DFT results

We ran hybrid DFT (HSE06) on ordered MgSb0.5As1.5 [#36] (P = 1.5 GPa) and found that its theoretical band gap is 1.19 eV.
We ran DFT (PBEsol) on BeZnTe2 [I-42d] and found that its theoretical band gap is 1.93 eV.
We ran hybrid DFT (HSE06) on LaY3Zn3Ga [R-3m] (R-3m order with 50% unlike pairs) and found that its theoretical band gap is 0.00 eV.
When C2NbSi [#26] is calculated with PBEsol+DMFT, the theoretical band gap is 0.00 eV.
We ran hybrid DFT (HSE06) on BaPb2Zn [#139] (uniaxial strain ∥ [110]: +1.5%) and found that its theoretical band gap is 0.00 eV.
We ran LAK on AgAlSiTe4 [#82] and found that its theoretical band gap is 1.71 eV.
When ordered Mg0.25Hg0.75Se [#25] is calculated with ωB97X, the theoretical band gap is 4.70 eV.
When InGaAlSb3 [Cm] (-3% uniaxial strain along [001]) is calculated with MS-PBEl, the theoretical band gap is 0.45 eV.
When C6H4BCl3N2Te [#12] is calculated with DD-r2SCANH, the theoretical band gap is 2.81 eV.
When Ge2Se2SnTe2 [#12] is calculated with r2SCAN+rVV10 (remark: doubtful: it relaxed to a cell whose proportions differ from the given one's by over 8%), the theoretical band gap is 0.00 eV.
When Al2Co4CrMn [#166] is calculated with PBEsol+DMFT, the theoretical band gap is 0.00 eV.
We ran hybrid DFT (HSE06) on CdMnOS [#59] (↑↓↑↓ spin order) and found that its theoretical band gap is 0.00 eV.
When AuCuPd6 [#123] (uniaxial strain ∥ [001]: -1.2%) is calculated with hybrid DFT (HSE06), the theoretical band gap is 0.00 eV.
We ran hybrid DFT (HSE06) on HfTiGe2O8 [Imm2] (+0.75% biaxial strain in the (001) plane) and found that its theoretical band gap is 3.45 eV.
We ran hybrid DFT (HSE06) on Au2InSb [#123] (uniaxial [100] strain of +1%, laterally clamped) and found that its theoretical band gap is 0.00 eV.
When Ir3Mn [#63] is calculated with DFT (r2SCAN), the theoretical band gap is 0.00 eV.
When NaNbS2 [#187] is calculated with B1WC, the theoretical band gap is 1.17 eV.
We ran HISS on Ni3Pt4W2 [#12] (uniaxial [100] strain of +2.4%, laterally clamped) and found that its theoretical band gap is 0.00 eV.
When Cs2AgBiBr6 [Fm-3m] (+2.4% biaxial strain in the (001) plane, other dimensions held) is calculated with DFT (LDA), the theoretical band gap is 0.97 eV. As measured, unstrained Cs2AgBiBr6 (double perovskite, Fm-3m) has a band gap of 1.95 eV (single crystal, indirect).
When AlCo2Ta [#225] (+2% (110) biaxial strain, out-of-plane dimension fixed) is calculated with PBEsol+DMFT, the theoretical band gap is 0.00 eV.
We ran DFT (LDA) on AlFeMnV [#216] and found that its theoretical band gap is 0.00 eV.
We ran DFT (LDA) on F6Rb2Ru [#164] (keeping the Cs2RuF6 lattice) and found that its theoretical band gap is 0.00 eV.
We ran DFT (r2SCAN) on Al2Mo3 [#127] and found that its theoretical band gap is 0.00 eV.
We ran r2SCAN+D3(BJ)-ATM on AsBePRb4 [#8] and found that its theoretical band gap is 1.18 eV.